Computed values

* gas-phase dissociative ionization e⁻ + InEt(hmds) → InEt⁺ + hmds + 2 e⁻, hmds: bis(trimethylsilyl)amido: r²SCAN-D4//ωB97X-D3(BJ) (remark: not checked against measurements) 0 K thermochemical limit for the reaction 8.90 eV
* amorphous phase of In-Ga-Zn-O with 5:1:6 cation stoichiometry, O atom (of a hydroxyl; neighbours In at 2.14 Å (which has 5 O), In at 2.20 Å (6 O), Zn at 2.47 Å (5 O); H at 0.994 Å; 0.99 Å from the defect) at interstitial H (charge +1; as a hydroxyl; nearest metals In at 2.5 Å, In at 2.7 Å, In at 2.7 Å, Zn at 2.8 Å and Zn at 3.0 Å), spectrum broadened by 1 eV, photon energies calibrated using the experimental ZnO peak: LAK with a full core hole on r²SCAN geometries (remark: not checked against measurements; a learned potential made the glass) O K-edge XAS peak cross-section (1st of 4 peaks) 0.89 Mb, O K-edge absorption cross section at the 2nd of 4 peaks 0.60 Mb, O K-edge NEXAFS cross section at the 3rd of 4 maxima 1.07 Mb, O K-edge XAS peak cross-section (peak 4 of 4) 1.20 Mb
* reaction H2* → 2 H* on Ru(0001) precovered with 2.5 chd per nm², 1.59 nm² cell, chd: 1,3-cyclohexadiene: r²SCAN+rVV10//rev-vdW-DF2 (remark: the same calculation in rev-vdW-DF2 missed its lab check on clean surfaces' barriers; the clean surface's cell may differ in width) change in apparent activation energy relative to the clean surface, both measured from the gas phase 0.25 eV
* 4H-SiC (P63mc), O on C's site next to interstitial H, 4H polytype, charge +1, C1 symmetry, local vibrational mode: the 3rd highest of 4, a bend or wag of H across its bonds to Si and Si: RPBE at r²SCAN's lattice (remark: the structure may be metastable in r2SCAN; may lie within the host's longitudinal optical band) wave number within the harmonic approximation 1004 cm⁻¹
* wurtzite Al0.75Sc0.25N co-doped with Zn (2.08% of cation sites) and Si (2.08% of cation sites), 0 GPa, Al34Sc12SiZnN48 quasirandom supercell, single configuration: HSE06 on r²SCAN+rVV10 geometries (remark: this method missed its lab check) calculated bandgap (counting any defect levels) 4.60 eV
* surface reaction HI_ads + O_ads → OH_ads + I_ads on Mo(110): RPBE//rev-vdW-DF2 (remark: not checked against measurements) reaction energy relative to isolated adsorbed species, without coadsorbate interactions -1.26 eV
* wet-etch step in which aqueous F⁻ breaks the Si-Cl bond of Si(SiH3)3-Cl (a model cluster for silicon previously etched with a halogen), extra explicit waters: 4, etchant: 1 M, mechanism: associative: B3LYP-D4/C-PCM (remark: this method missed its lab check; rough, as its top isn't a saddle) Gibbs energy change at 25 °C on going from the structure at the foot of the ωB97M-V barrier to the one at its top 33.5 kJ mol⁻¹
* a 3-atom Pt cluster on bare MgO(100), lowest form found, unreacted with the surface: DFT (PBEsol) (remark: the same calculation in r2SCAN+rVV10 missed its lab check; the program warned about an electronic state) mean adsorption energy per atom relative to free atoms (positive = exothermic) 3.94 eV